{"compound": "zinc blende Ge0.5Si0.5", "space_group": "F-43m", "system": "N in an interstitial position, ordered cell, defect charge -1, defect density 1e20 cm⁻³, scattering by free carriers not included", "method": "PBEsol (partly with r2SCAN force constants) + T-matrix and Boltzmann transport", "remark": "the same calculation in r2SCAN missed its lab check on dopants that give free carriers; from a small supercell, whose images affect the defect strongly; the real, disordered material conducts heat much less well", "mean phonon-defect scattering rate from the force-constant change alone (0.5 THz) [ns⁻¹]": 0.049, "mean phonon-defect scattering rate from the force-constant change alone (1 THz) [ns⁻¹]": 1.0, "mean phonon-defect scattering rate from the force-constant change alone (1.5 THz) [ns⁻¹]": 13, "mean phonon-defect scattering rate from the force-constant change alone (2 THz) [ns⁻¹]": 110, "mean phonon-defect scattering rate from the force-constant change alone (3 THz) [ns⁻¹]": 71, "mean phonon-defect scattering rate from the force-constant change alone (4 THz) [ns⁻¹]": 60}
{"compound": "Co(CO)2⁺ + Br + 2e⁻ channel in electron ionization of gaseous CoBr(CO)2", "method": "PBE0-D3(BJ)//ωB97X-D3(BJ)", "remark": "not checked against measurements", "thermochemical threshold energy at 0 K [eV]": 10.25}
{"compound": "dissociative electron capture by SnCl3(OCH2CF3) in the gas phase giving SnCl3 + OCH2CF3⁻", "method": "B2GP-PLYP-D3(BJ)//ωB97X-D3(BJ)", "remark": "not checked against measurements", "thermochemical threshold energy at 0 K [eV]": 0.70}
{"compound": "amorphous MoO3 with an OH density of 4.1 nm⁻², as a model of native Mo oxide", "system": "inhibitor layer of trimethoxy(propyl)silane (bound by Si(nPr)(OMe)3 → SiC5H13O2* + CH3O*), simulation cell cross-section 1.46 nm²", "method": "rev-vdW-DF2//r2SCAN+rVV10", "remark": "r2SCAN+rVV10 missed its lab check on layers' densities and losses; not fully relaxed; one patch of a glass that a learned potential made; the reference surface relaxed to a lower form", "saturation coverage (until sites run out or further molecules gain over 0.5 eV less than the first) [molecules per nm²]": 1.4}
{"compound": "niobium- and nitrogen-doped tetragonal Hf0.5Zr0.5O2 (space group P42/nmc) with Nb on 12.5% of the cation sites and N on 6.25% of the anion sites", "system": "0 GPa, Hf14Zr14Nb4O60N4 quasirandom supercell, single configuration", "method": "HSE06", "remark": "not checked against measurements; the tetragonal cell is distorted, and is tetragonal only on average", "mean optical permittivity": 4.88}
{"compound": "gas-phase insertion reaction of SiCl2 with TiF4 giving Ti(SiCl2F)F3", "method": "ωB97X-D3(BJ)", "Hirshfeld charge on the Ti in the product [e]": 0.66, "Hirshfeld charge on the Si in the product [e]": 0.30}
{"compound": "C2H4 on Al/Co-terminated CoAl(110)", "method": "optB88-vdW//rev-vdW-DF2", "remark": "the same calculation in rev-vdW-DF2 missed its lab check", "adsorption energy (negative if bound) [eV]": -1.25, "formation energy (against CH4(g) and H2(g)) [eV]": 1.07}
{"compound": "amorphous indium gallium zinc oxide with an atomic ratio of In:Ga:Zn = 3:1:2", "system": "O atom (neighbours Zn at 1.93 Å (which has 4 O), Zn at 2.11 Å (4 O), In at 2.18 Å (5 O), In at 2.33 Å (5 O); 2.49 Å from the defect) at an O vacancy (charge +2; the missing O was bonded to 1 In and 3 Zn; nearest metals Zn at 2.2 Å, In at 2.3 Å, Zn at 2.5 Å, Zn at 2.5 Å and Zn at 3.4 Å)", "method": "LAK on r2SCAN geometries", "remark": "such values missed their lab check; a learned potential made the glass", "quadrupole coupling C_Q of ¹⁷O [MHz]": 2.36, "field-gradient asymmetry η": 0.64}
{"compound": "substrate-free SnO2 film (tetragonal rutile, P42/mnm) with (110) orientation and 4 layers of cations", "system": "biaxial strain ε = +2%, bare surfaces", "method": "LDA on r2SCAN+rVV10 geometries", "remark": "not checked against measurements", "surface energy (mean of both faces, relative to the equally strained crystal) [J/m²]": 1.33, "energy relative to the bulk rutile (P42/mnm) phase without strain [meV per cation]": 528.3, "energy of the equally strained crystal that it was cut from relative to the bulk rutile (P42/mnm) phase without strain [meV per cation]": 63.1, "magnitude of the difference between its faces' vacuum levels [eV]": 0.00}
{"compound": "fluorine-terminated m-ZrO2(-111) with a F surface density of 18.0 nm⁻²", "system": "ligand transfer F* + SiCl4 → Cl* + SiFCl3, which hands Cl to a top Zr atom (originally bonded to 5 F and 3 O), 1.33 nm^2 surface supercell", "method": "rev-vdW-DF2//r2SCAN+rVV10", "remark": "r2SCAN+rVV10 missed its lab check on barriers; a higher saddle may lie on the way; the starting site has a lower form; the surface is metastable, as it has a lower form", "activation barrier (from the adsorbed state) [eV]": 1.04, "transition-state energy (relative to the separated reactants) [eV]": 0.69, "reverse barrier (from the adsorbed products) [eV]": 0.49}
{"compound": "gaseous AlCl2(OCH2CF3)⁻", "system": "doublet, anion of: dichloro(2,2,2-trifluoroethoxo)aluminium", "method": "ωB97X-D3(BJ)", "Hirshfeld charge on the Al atom [e]": 0.18, "Hirshfeld charge on each Cl atom [e]": -0.36, "Hirshfeld charge on the 2,2,2-trifluoroethoxo ligand [e]": -0.46, "Hirshfeld spin population on the Al atom": 0.80, "Hirshfeld spin population on each Cl atom": 0.08, "Hirshfeld spin population on the 2,2,2-trifluoroethoxo ligand": 0.05}
{"compound": "a-In-Ga-O (cation ratio In:Ga = 1:1)", "system": "In atom (neighbours O at 2.11, 2.12, 2.24, 2.25, 2.25, 2.41 and 2.52 Å; nearest metal Ga at 3.01 Å; 4.79 Å from the defect) at an O vacancy (charge +1; the missing O was bonded to 3 In and 1 Ga; nearest metals In at 2.1 Å, In at 2.2 Å, In at 2.5 Å, Ga at 3.2 Å and Ga at 3.2 Å)", "method": "r²SCAN", "remark": "not checked against measurements; a learned potential made the glass; this method's Ga and In couplings were 30 to 70% too small in two measured radicals; the isotropic part lacks core polarization; this form is never the stable one in HSE06", "isotropic ¹¹⁵In hyperfine coupling [MHz]": 152, "principal ¹¹⁵In hyperfine value (smallest in size) [MHz]": 149, "principal ¹¹⁵In hyperfine value (middle in size) [MHz]": 150, "principal ¹¹⁵In hyperfine value (largest in size) [MHz]": 157}
{"compound": "NbGe2", "space_group": "P6222", "experiment": "a = 4.96, c = 6.77 Å (hexagonal)", "method": "r²SCAN", "lattice constant a [Å]": 4.978, "lattice constant c [Å]": 6.777}
{"compound": "clean Co(0001)", "system": "reaction Hacac → acac* + H* (by O-H scission; Hacac = acetylacetone (enol)), simulation cell cross-section 0.84 nm²", "method": "rev-vdW-DF2//r2SCAN+rVV10", "remark": "r2SCAN+rVV10 missed its lab check on barriers", "activation barrier (from the adsorbed state) [eV]": 0.65, "transition-state energy (relative to the separated reactants) [eV]": -0.36}
{"compound": "TiSi2", "space_group": "Fddd", "system": "one F atom captured by the Si monovacancy, 2 Ti and 1 Si around the fluorine atom", "method": "r²SCAN", "remark": "rough, from a coarse k-mesh", "relaxation volume [Å³]": 1.2}
{"compound": "formation of [GeCl2(OH)3]⁻ from [GeCl(OH)4]⁻, Cl⁻ and H⁺ in aqueous solution with release of H2O", "method": "LC-ωPBE-D3(BJ)/SMD//B3LYP-D4 with no outer waters and a literature proton hydration energy", "remark": "not checked against measurements, and ωB97M-V/SMD's mean absolute error on binding constants is 8.1 log units", "log10 of the equilibrium constant at 25 °C": 8.9}
{"compound": "gas-phase reaction Si2Cl6 + H2O → SiCl3(OH) + SiHCl3", "method": "transition-state theory on r2SCAN-D4//PBE0-D3(BJ)", "remark": "not checked against measurements; the barrier from the reactants' complex may be much higher", "log10 of the rate per molecule in s⁻¹ under 100 Pa of the co-reactant (200 °C)": -12.3, "log10 of the rate per molecule in s⁻¹ under 100 Pa of the co-reactant (300 °C)": -9.6, "log10 of the rate per molecule in s⁻¹ under 100 Pa of the co-reactant (400 °C)": -7.7}
{"compound": "the gas-phase dissociative ionization e⁻ + In(NH2)2 → In(NH2) + NH2⁺ + 2 e⁻", "method": "PBE0-D3(BJ)//ωB97X-D3(BJ)", "remark": "not checked against measurements", "thermochemical threshold energy at 0 K [eV]": 12.30}
{"compound": "reaction Ru(acac)2(CO)2* → Ru(CH3C(O)CHC(CH2)O)(acac)(CO)2* + H* on Ru(0001) precovered with 15.7 Si per nm²", "system": "1.59 nm² cell, acac: acetylacetonate", "method": "rev-vdW-DF2", "remark": "this method missed its lab check on clean surfaces' barriers; an adsorbed state may be short-lived; the search may have missed a lower arrangement of the layer; the barrier may be too low, as DFT didn't follow the whole path", "reverse activation barrier from the separately adsorbed products [eV]": 2.91}
{"compound": "β-Si3N4(0001) with 6.0 NH2 and 6.0 NH per nm²", "system": "band of the Si-N stretch of NH2 bonded to Si (mixed with the motion of the slab's own bonds; one mode per cell) at the reacting site before the step N-H* + Si(nPr)Cl3 → N-Si(nPr)Cl2* + HCl, 1.5 nm² cell", "method": "r2SCAN+rVV10", "remark": "not checked against measurements", "infrared intensity (per cell, field normal to the surface) [km/mol]": 22}
{"compound": "the gas-phase dissociative ionization e⁻ + MoOS2 → MoS2 + O⁺ + 2 e⁻", "method": "B2GP-PLYP-D3(BJ)//ωB97X-D3(BJ)", "remark": "not checked against measurements; spin-contaminated", "thermochemical threshold energy at 0 K [eV]": 19.91}
{"compound": "initially bare rutile TiO2(110), after replacing 0.9 O per nm² by 2 Br each", "system": "reaction O(surface) + 2 HBr(g) → 2 Br(surface) + H2O(g), 1.15 nm² cell", "method": "RPBE//r2SCAN+rVV10", "remark": "not checked against measurements; a rebuilt layer, which a real surface needn't reach; sensitive to the slab's thickness", "mean reaction energy (from zero up to this coverage) [eV]": -0.50}
{"compound": "a-In-Ga-O (cation ratio In:Ga = 1:5)", "system": "Ga atom (bonded to 4 O; 3.11 Å from the defect) at an O vacancy holding one H (charge +1; as H on metal; the missing O was bonded to 3 Ga; nearest metals Ga at 1.9 Å, Ga at 2.1 Å, Ga at 2.3 Å, In at 3.0 Å and Ga at 3.4 Å)", "method": "HSE06 on r2SCAN geometries", "remark": "such values missed their lab check; a learned potential made the glass", "quadrupole coupling C_Q of ⁷¹Ga [MHz]": 12.6}
{"compound": "TiO2 in the rutile structure with Dy on 1 of the Ti sites and F on 1 of the O sites in 8 formula units", "system": "lowest-energy config. found, stress = 0, SG Cm, ideal rutile axes, a ≤ b", "method": "r2SCAN+rVV10", "remark": "this method missed its lab check; undoped rutile TiO2 comes out much too soft", "soft-mode frequency along a [cm-1]": 177, "soft-mode frequency along b [cm-1]": 177, "soft-mode frequency along c [cm-1]": 115, "soft-mode share of the ionic permittivity along a": 0.59, "soft-mode share of the ionic permittivity along b": 0.59, "soft-mode share of the ionic permittivity along c": 0.23}